Simulation summary

When the point defect Zn$_{Li}$ in LiMgO$_{4}$V (Cmcm) (1 out of 4) is calculated with PBEsol, the substitution energy is 2.9 eV.

When the (010) surface of Ge2SeTe (Cm) (10.1 Å film) is calculated with HSE06, the ionization potential is 5.2 eV.

We ran PBEsol on the (100) surface of YSc2InN4 (I-4m2) (6.9 Å film) and found that its mean distance to the nearest neighbour is 2.219 Å, its distance between the film's outermost nuclei is 4.711 Å and its shortest distance between two atoms is 2.156 Å.

When the point defect V$_{S}^{×}$ (next to 3 In) in GaIn$_{2}$S$_{4}$ (P3m1) (28-atom cell, μ$_{i}$ = μ$_{i}$(pure element)) is calculated with LDA (remark: doubtful: it includes the strain energy of another functional's geometry), the defect formation energy is 0.5 eV.

We ran mBJ on Al$_{5}$As$_{6}$Ga (Cm) and found that its theoretical widest gap near the Fermi level is 2.141 eV and its theoretical gap between filled and empty levels is 2.141 eV.

When Al$_{4}$As$_{3}$Sb (Pmm2) is calculated with PET-MAD-S 1.6 (machine-learned potential), the energy of formation is -0.5 eV per atom.

We ran rev-vdW-DF2 on a 2D form of orthorhombic GeS (Pnma) (thickness 1 layer) and found that its hole mass (harmonic mean over directions) is 0.331 m_e.

We ran PBE on AlBiLiO$_{6}$Ta (P4mm) and found that its lattice constant a is 3.943 Å, its lattice constant c is 7.787 Å, its density is 7.132 g/cm³, its mean distance to the nearest neighbour is 2.009 Å and its mean distance from Li to its 12 nearest neighbours is 2.728 Å.

We ran PBE on the AsTi(11$\bar{2}$0) surface (P6$_{3}$/mmc) (7.2-Å-thick slab) and found that its work function is 4.4 eV.

We ran r2SCAN on LuNi$_{2}$Sb$_{2}$Sc (R3m) and found that its theoretical smallest direct gap is 1.266 eV.

We ran PBEsol on the Pt$_{2}$Sn$_{3}$(0001) surface (P6$_{3}$/mmc) (19.5-Å-thick slab) and found that its mean distance to the nearest neighbour is 2.720 Å, its distance between the film's outermost nuclei is 17.58 Å and its shortest distance between two atoms is 2.679 Å.

We ran PBE on the AlGa$_{2}$Sb$_{3}$(11$\bar{2}$0) surface (P3m1) (4.4-Å-thick slab) and found that its theoretical smallest direct gap is 1.303 eV.